With r2SCAN molecular dynamics, we obtain for a primary knock-on silicon atom in Si₃N₄ (β-Si₃N₄ type, site 4-fold coordinated by N, 182-atom simulation cell at 0 K, initial velocity along [-0.9 -0.1 1 -0.09], 56° from head-on with a bonded atom, N lying 3.0 Å along the initial line of flight and 1.3 Å off it) (remark: not checked against measurements; the damage is inferred, as a replacement chain ran right across the periodic cell; from the kinematics of one head-on collision with a free atom) a minimum H ion energy to give the threshold recoil (for any lasting damage) of 579 eV, a minimum He ion energy to give the threshold recoil (for any lasting damage) of 177 eV, a minimum B ion energy to give the threshold recoil (for any lasting damage) of 96.5 eV, a minimum F ion energy to give the threshold recoil (for any lasting damage) of 80.5 eV, a minimum Ar ion energy to give the threshold recoil (for any lasting damage) of 79.9 eV and a minimum As ion energy to give the threshold recoil (for any lasting damage) of 97.7 eV.
Calculations on a primary knock-on nitrogen atom in AlN (P6₃mc) (wurtzite (B4), 4-fold coordinated by Al, 192-atom box at 0 K, initial momentum tilted about 3° from [0001̄] and 3° from the bond vector toward a neighbor, with the Al atom 1.9 Å ahead lying 0.1 Å off the recoil axis) with r2SCAN molecular dynamics (remark: not checked against measurements; from the kinematics of one head-on collision with a free atom) yield a minimum H ion energy to give the threshold recoil (for any lasting damage) of 447 eV, a minimum He ion energy to give the threshold recoil (for any lasting damage) of 162 eV, a minimum B ion energy to give the threshold recoil (for any lasting damage) of 114 eV, a minimum F ion energy to give the threshold recoil (for any lasting damage) of 115 eV, a minimum Ar ion energy to give the threshold recoil (for any lasting damage) of 146 eV and a minimum As ion energy to give the threshold recoil (for any lasting damage) of 211 eV.
Calculations on a recoiling Si atom in Si (Fd-3m) (bonded to 4 Si, 144-atom cell at 0 K, kicked along [1 0.28 0.54], 26° from pointing at a bonded neighbour, on a line that passes 1.0 Å from the Si atom 2.1 Å ahead) with r2SCAN molecular dynamics (remark: not checked against measurements; may be too low, as the damage wasn't relaxed; from the kinematics of one head-on collision with a free atom) yield a minimum H ion energy to give the threshold recoil (for any lasting damage) of 147 eV, a minimum He ion energy to give the threshold recoil (for any lasting damage) of 45.1 eV, a minimum B ion energy to give the threshold recoil (for any lasting damage) of 24.5 eV, a minimum F ion energy to give the threshold recoil (for any lasting damage) of 20.5 eV, a minimum Ar ion energy to give the threshold recoil (for any lasting damage) of 20.3 eV and a minimum As ion energy to give the threshold recoil (for any lasting damage) of 24.8 eV.
Calculations on a primary knock-on oxygen atom in HfO₂ (monoclinic baddeleyite structure, axes a < b < c, β = 99°, bonded to 3 Hf, 192-atom cell at 0 K, kicked along [0.79 -1 0.68], 33° from pointing at a bonded neighbour, on a line that passes 1.0 Å from the O atom 2.6 Å ahead) with r2SCAN molecular dynamics (remark: this method missed its lab check in oxides; from the kinematics of one head-on collision with a free atom) yield a minimum H ion energy to give the threshold recoil (for any lasting damage) of 127 eV, a minimum He ion energy to give the threshold recoil (for any lasting damage) of 44.4 eV, a minimum B ion energy to give the threshold recoil (for any lasting damage) of 29.5 eV, a minimum F ion energy to give the threshold recoil (for any lasting damage) of 28.6 eV, a minimum Ar ion energy to give the threshold recoil (for any lasting damage) of 34.8 eV and a minimum As ion energy to give the threshold recoil (for any lasting damage) of 49.0 eV.
With r2SCAN molecular dynamics, we obtain for a primary knock-on oxygen atom in MgO (Fm3̄m) (T = 0 K, 184 atoms, CN = 6 (Mg), initial velocity along [0.2 -0.44 1], 26° off the PKA→bonded neighbor vector, impact parameter b = 0.8 Å to Mg 4.6 Å ahead) (remark: this method missed its lab check in oxides; from the kinematics of one head-on collision with a free atom) a minimum H ion energy to give the threshold recoil (for any lasting damage) of 184 eV, a minimum He ion energy to give the threshold recoil (for any lasting damage) of 64.0 eV, a minimum B ion energy to give the threshold recoil (for any lasting damage) of 42.6 eV, a minimum F ion energy to give the threshold recoil (for any lasting damage) of 41.3 eV, a minimum Ar ion energy to give the threshold recoil (for any lasting damage) of 50.2 eV and a minimum As ion energy to give the threshold recoil (for any lasting damage) of 70.7 eV.
With r2SCAN molecular dynamics, we obtain for a primary knock-on aluminum atom in Al₂O₃ (corundum structure, PKA coordinated by 6 O, 190-atom supercell, T = 0 K, recoil direction about 3° from [112̄0] and 29° from the direction to a bonded neighbor, impact parameter 0.2 Å with the Al atom 4.8 Å ahead) (remark: this method missed its lab check in oxides; from the kinematics of one head-on collision with a free atom) a minimum H ion energy to give the threshold recoil (for any lasting damage) of 295 eV, a minimum He ion energy to give the threshold recoil (for any lasting damage) of 91.1 eV, a minimum B ion energy to give the threshold recoil (for any lasting damage) of 50.2 eV, a minimum F ion energy to give the threshold recoil (for any lasting damage) of 42.3 eV, a minimum Ar ion energy to give the threshold recoil (for any lasting damage) of 42.6 eV and a minimum As ion energy to give the threshold recoil (for any lasting damage) of 52.7 eV.
With r2SCAN molecular dynamics, we obtain for a primary knock-on carbon atom in C (Fd3̄m) (primary knock-on atom with 4 bonds to carbon, 0 K simulation cell of 184 atoms, launched roughly 3° off [1̄1̄1̄] and 69° from head-on toward a bonded neighbor, launch line passing 0.2 Å from the carbon atom 4.6 Å ahead) (remark: not checked against measurements; from the kinematics of one head-on collision with a free atom) a minimum H ion energy to give the threshold recoil (for any lasting damage) of 109 eV, a minimum He ion energy to give the threshold recoil (for any lasting damage) of 41.5 eV, a minimum B ion energy to give the threshold recoil (for any lasting damage) of 31.2 eV, a minimum F ion energy to give the threshold recoil (for any lasting damage) of 32.8 eV, a minimum Ar ion energy to give the threshold recoil (for any lasting damage) of 43.7 eV and a minimum As ion energy to give the threshold recoil (for any lasting damage) of 65.3 eV.